compound; space group; functional; remark; highest optical phonon frequency at Γ [cm⁻¹]
LaHBr2; P63/mmc; rVV10; without LO-TO splitting; 997